Simulation summary

Compound; Case; Functional; Remark; Result
rupture of the Sn–O linkage of Sn(OH)3-OSn(OH)3 (a molecular model of SnO2) in water on attack by HO2⁻ (whose O–O linkage stays intact); 3 additional explicit H₂O, etchant at 1 mol L⁻¹, path starting with binding of the new group at the metal center; r²SCAN-D4/SMD//B3LYP-D4; "this method missed its lab check; includes the metal's uptake of water; the metal may hold too few waters; forms with a further bridge, which can be much lower, were left out"; Gibbs energy of the product complex relative to the separated reactants (25 °C) -105.6 kJ/mol
HfO2/SiO2 on Si(001) (model 2); "O atom (bonded to 2 Si at 1.61 to 1.72 Å with an angle of 159°; 1.7 Å from the defect's centre; 0.1 Å into the amorphous SiO2 from the Si/SiO2 interface at the channel's upper face) at a Si dangling bond (backed by two Si and one O) (charge -1; 0.2 Å into the Si from the Si/SiO2 interface at the channel's upper face) in a stack"; HSE06 ΔSCF; "atoms' shifts narrowly missed their lab check; one small model of the interface"; core-level O 1s binding-energy shift (relative to the same atom without the defect) -1.11 eV
bare a-InGaZnO4 surface; "Zr atom (in C9H17N2Zr; bonded to 2 N and 5 C, and to O of the surface) of reacted ZrCp(NMe2)3 (split into C9H17N2Zr (on O and Zn) and C2H6N (on Ga)), adsorbed at an areal density of 0.86/nm²"; r²SCAN on r²SCAN+rVV10 geometries; "one small patch, and a learned potential made the glass; other products may be lower; less sure, as electrons probably drifted into a level that the hole pulls down"; "Bader charge of Zr (with the core hole, counting its charge) 2.23 e; adsorbate's gain of Bader electrons with the core hole (which overstates the charge transfer) 0.38"
aqueous-phase ligand exchange [Zn(H2O)6]²⁺ + H2NSO3⁻ → [Zn(H2NSO3)(H2O)5]⁺ + H2O; ligand, in any protonation state: sulfamate; LC-ωPBE-D3(BJ)/SMD//B3LYP-D4 with no outer waters; "the same calculation in ωB97M-V/SMD missed its lab check; the method's mean absolute error on like measurements is 8.8 log units"; log10 of the binding constant at 25 °C 2.4
amorphous In-Ga mixed oxide with a molar In-to-Ga ratio of 1:1; "Ga atom (bonded to 5 O; 3.00 Å from the defect) at an O vacancy (charge +2; the missing O was bonded to 2 In and 1 Ga; nearest metals In at 2.1 Å, In at 2.7 Å, Ga at 3.0 Å, Ga at 3.1 Å and Ga at 3.2 Å)"; r2SCAN; "not checked against measurements; a learned potential made the glass; includes a lasting rearrangement of the glass; without the cell's charged background, about 0.2 eV higher per unit of positive charge; with the core hole its sign may differ"; "initial-state Ga 1s binding-energy shift (relative to its element's mean in the defect-free film) -0.09 eV; initial-state Ga 1s binding-energy shift (relative to the same atom without the defect) 0.02 eV"
amorphous In-Ga-Zn oxide (In:Ga:Zn = 3:1:2); "O atom (bonded to 3 In and 1 Zn; 2.91 Å from the defect) at interstitial H (charge -1; as H on metal; nearest metals Zn at 1.8 Å, In at 1.9 Å, In at 2.8 Å, Zn at 3.1 Å and Ga at 3.3 Å)"; r2SCAN; "not checked against measurements; a learned potential made the glass; usually not the lowest form at this charge; without the cell's charged background, about 0.2 eV higher per unit of positive charge; with the core hole its sign may differ"; "initial-state O 1s binding-energy shift (relative to its element's mean in the defect-free film) -0.28 eV; initial-state O 1s binding-energy shift (relative to the same atom without the defect) -0.22 eV"
polar Pca2₁ Hf0.5Zr0.5O2 containing Bi on 18.8% of cation sites together with compensating O-site vacancies on 4.69% of O sites; no applied stress, one SQS realization with cell contents Hf13Zr13Bi6O61; r²SCAN+rVV10; not checked against measurements; mean optical permittivity 5.17
clean molybdenum (110) surface; (cyclopentadienyl)tris(dimethylamido)hafnium adsorbed, surface cell area 1.12 nm²; RPBE//r²SCAN+rVV10; not checked against measurements; molecular adsorption energy (negative if bound) 0.36 eV